With DFT-r2SCAN, we obtain for Pd5 Zn1 Zr1 (#123) an unscreened plasma frequency of 4.32 eV, an rms Fermi velocity ⟨v_F²⟩^(1/2) of 5.78 ×10⁵ m/s, a ρ·λ of 16.1 ×10⁻¹⁶ Ω m², a ħω_p,min of 4.17 eV, a largest intraband plasma frequency of 4.38 eV and a product of resistivity and electron mean free path along the most favourable axis of 15.6 ×10⁻¹⁶ Ω m².
With DFT-r2SCAN, we obtain for Pb2HIO6 (P1) an average electron effective mass of 1.10 m₀.
Calculations on Pt3Sn4 (R-3m) with DFT-r2SCAN yield an elastic tensor component C$_{11}$ of 173 GPa, an elastic tensor component C$_{12}$ of 114 GPa, an elastic tensor component C$_{13}$ of 81.6 GPa, an elastic tensor component C$_{33}$ of 227 GPa, an elastic tensor component C$_{44}$ of 38.9 GPa and an elastic tensor component C$_{14}$ of -2.2 GPa.
With DFT-r2SCAN, we obtain for Pb4 Tl3 (#139) a thallium 6s occupation number per atom of 1.7, a thallium 6s band centre (filled states only, Fermi level at zero) of -5.76 eV, a thallium 6p occupation number per atom of 1.4, a thallium 6p band centre (filled states only, Fermi level at zero) of -3.42 eV, a lead 6s occupation number per atom of 1.8 and a lead 6s band centre (filled states only, Fermi level at zero) of -8.19 eV.
With DFT-r2SCAN, we obtain for B2 In1 O6 Y1 (#148) an E$_{form}$ of -2.82 eV per atom.
With r2SCAN+U+rVV10, we obtain for CrRe2O8 (C2/m) an average Bader volume of Cr of 8.8 Å^3, an average Bader volume of Re of 11.0 Å^3 and an average Bader volume of O of 14.6 Å^3.
Calculations on Cl8 Fe2 Mn1 (#12) with r2SCAN+U+rVV10 shifted to the HSE06 gap yield a n$_{∞}$ of 1.88, an ε$_{∞}$ of 3.54, a 589 nm refractive index of 1.98, a double refraction at long wavelengths of 0.147, a Δn(589 nm) of 0.195 and an Abbe's number of 9.3.
With r2SCAN+rVV10, we obtain for NiV2Se6 (C2/m) an E$_{form}$ of -0.61 eV per atom.
Calculations on Au4 Ga1 Mg1 Zn2 (#166) with DFT-r2SCAN yield a computed energy gap including spin-orbit interaction of 0.00 eV.
Calculations on P1 Se3 Te1 (#14) with r2SCAN+rVV10 yield an E$_{form}$ of 0.00 eV per atom.
Calculations on Cu1 La2 S5 Y1 (#62) with DFT-r2SCAN yield a lanthanum 5d occupation number per atom of 1.7, a lanthanum 4f occupation number per atom of 0.2, a DOS-weighted average of E − E$_{VBM}$ over occupied La 4f states of -2.06 eV, an yttrium 4d occupation number per atom of 1.8, a copper 3d occupation number per atom of 9.7 and a DOS-weighted average of E − E$_{VBM}$ over occupied Cu 3d states of -1.78 eV.
With r2SCAN+rVV10, we obtain for C10H20N2NiS4 (P21/c) an electron effective mass at 29° from the normal to the bc plane of 10 m₀ and a m$_{e}$*[010] of 22 m₀.